Computed values

Task: estimate the r²SCAN result for a Zn–Sn defect pair (Zn_Ga–Sn_Ga) in GaAs (charge 0, atom: As with 2 Ga at 2.44 Å, 1 Zn at 2.45 Å and 1 Sn at 2.58 Å, 2.5 Å from the defect).
Answer: ground-state Bader charge of As -0.66 e and defect-induced change in the Bader charge on arsenic 0.01 e